DFT results

Co on C's site in C (Fd-3m) (charge +1) was studied in DFT-r2SCAN, where its separation between the cobalt atom and each of its 4 nearest carbon atoms equals 1.74 Å and its Co–C stretching force constant for the 4 nearest C neighbors equals 25.5 eV/Å².